formula, space group, case, theory, remark, result
Pb2SeTe, P2/m, "Sb substituting for Se (site 2 of 2), 1 in 6", DFT-r2SCAN, -, calculated gap between filled and empty levels 0.000 eV
ilmenite zinc tin trioxide, -, "Co substitutional on Zn (CoZn), 1 out of 8", TM, -, calculated gap between filled and empty levels 0.475 eV
stannite Cu2HgGeS4, "I-42m, #121", "Pd substitutional on Hg (PdHg), 1 out of 4", r2SCANh, -, calculated gap between filled and empty levels 0.000 eV
Sn3GeSSe7, "P3m1, #156", "Br substitutional on Se (BrSe) (site 6 of 7), 1 out of 21", GAM, -, calculated gap between filled and empty levels 0.000 eV
BaCuN, P42/mmc, "neutral N vacancy, 24-atom cell", r2SCAN+D3(BJ)-ATM+SOC, -, calculated gap between filled and empty levels 0.000 eV
CuSnBiSe3, "P2_1/m, #11", "neutral Bi vacancy (VBi), 24-site supercell", DFT (LDA), -, calculated gap between filled and empty levels 0.000 eV
Cd3HgSe2Te2, "Amm2, #38", "Sb substitutional on Te (SbTe), 1 out of 8", optB86b-vdW, -, calculated gap between filled and empty levels 0.000 eV
Cs4Cl3Br, "Cmmm, #65", "S substitutional on Cl (SCl) (site 2 of 2), 1 out of 12", DD-r2SCANH, -, calculated gap between filled and empty levels 4.669 eV; net spin moment of the cell 1 μB; largest spin moment on one atom 0.515 μB
In6GaAs5Sb2, "Cm, #8", "Al substitutional on In (AlIn) (site 1 of 6), 1 out of 18", DFT-PBEsol, -, calculated gap between filled and empty levels 0.000 eV
Sn7Ge6Si3, "Pm, #6", "neutral Ge-on-Si antisite defect (GeSi) (site 1 of 3), 32-site supercell", HISS, -, calculated gap between filled and empty levels 0.102 eV
Y4ZnSe3, "Pm-3m, #221", "neutral Zn vacancy (VZn), 32-site supercell", DFT (LDA), -, calculated gap between filled and empty levels 0.000 eV
orthorhombic perovskite potassium trifluoromanganate, "Pnma, #62", "O substitutional on F (OF) (3-fold site), dopant: O, 8.33%", DFT-PBEsol, not the ground state, calculated gap between filled and empty levels 0.000 eV
Cd5Hg3Se4Te4, "Pm, #6", "Zn substitutional on Hg (ZnHg) (site 1 of 3), 1 out of 6", GAM, -, calculated gap between filled and empty levels 0.054 eV
chalcopyrite CdSiAs2, I-42d, "Nb substituting for Cd, 1 in 10", DFT-PBEsol, -, calculated gap between filled and empty levels 0.000 eV
Hf2ZrTiSe8, "P1, #1", "Cl substitutional on Se (ClSe) (site 4 of 8), 1 out of 16", r2SCAN+D3(BJ), -, calculated gap between filled and empty levels 0.000 eV
brownmillerite C2A, -, "Co substitutional on Ca (CoCa), 1 out of 8", TASK, -, calculated gap between filled and empty levels 1.665 eV
Ga2NP, Cm, "neutral P-on-Ga antisite (site 3 of 4), 32-atom cell", DFT-r2SCAN, -, calculated gap between filled and empty levels 0.000 eV
RbCaVCl6, "P312, #149", "neutral Cl interstitial (Cl_i), 27-site supercell", DFT-HSE06, -, calculated gap between filled and empty levels 0.211 eV; net spin moment of the cell 5 μB; largest spin moment on one atom 1.555 μB
Ba3PtAs4, "C2/m, #12", "Pd substitutional on Pt (PdPt), 1 out of 5", DFT-r2SCAN, -, calculated gap between filled and empty levels 0.000 eV
In2Bi2Se5, P-3m1, -, rVV10, -, calculated gap between filled and empty levels 0.000 eV
Pb4S3Se, P2/m, "neutral Se vacancy, 32-atom cell", DFT-HSE06, -, calculated gap between filled and empty levels 0.104 eV
MgHgSn2As4, "I-4, #82", "Bi substitutional on Sn (BiSn) (site 1 of 2), 1 out of 8", DFT-HSE06, -, calculated gap between filled and empty levels 0.000 eV
FrRbSb3, "Fmmm, #69", "P substitutional on Sb (PSb) (site 1 of 2), 1 out of 18", DFT-PBEsol, -, calculated gap between filled and empty levels 0.000 eV
WMo3Se7Te, "Pm, #6", "neutral Mo vacancy (VMo) (next to 6 Se), 24-site supercell", HSE06+D3(BJ), -, calculated gap between filled and empty levels 0.000 eV
Cs5CuSb2, R-3m, "neutral Sb vacancy, 32-atom cell", DFT-HSE06, doubtful, calculated gap between filled and empty levels 0.185 eV
In7P6As, "Imm2, #44", "Ge substitutional on P (GeP) (site 3 of 3), 1 out of 12", DFT-HSE06, -, calculated gap between filled and empty levels 0.000 eV
PtSiSb, "Pbca, #61", -, DFT (LDA), -, calculated gap between filled and empty levels 0.073 eV
Cs2AuH5, I4mm, -, r2SCANh, -, calculated gap between filled and empty levels 2.195 eV
In6PAsSb4, "P1, #1", -, DFT-HSE06, -, calculated gap between filled and empty levels 0.131 eV
In6AlAs6Sb, "R3m, #160", "neutral As vacancy (VAs) (site 2 of 6), 42-site supercell", DFT-HSE06, -, calculated gap between filled and empty levels 0.000 eV
Li2BaSiSSe3, "Cm, #8", "Cl substitutional on S (ClS), 1 out of 8", DFT-PBEsol, -, calculated gap between filled and empty levels 0.476 eV
SnGe5, "P1, #1", "Sb substitutional on Sn (SbSn) (site 2 of 2), 1 out of 6", DFT-HSE06, -, calculated gap between filled and empty levels 0.000 eV